DFT results

Task: estimate the r2SCAN molecular dynamics result for the recoil ejection of SiH from the surface of Si(111), with one H on each top Si atom, then modified (added H: 1.7 per nm²) (single trajectory, recoil energy 9.896 eV, whole SiH group kicked along the outward surface normal, 3 Si–Si bonds to the surface, group's Si atom 1.50 Å below the topmost atom, 1.15 nm² cell, 0 K).
Answer: normal kinetic energy of SiH at 97.69 fs 0.40 eV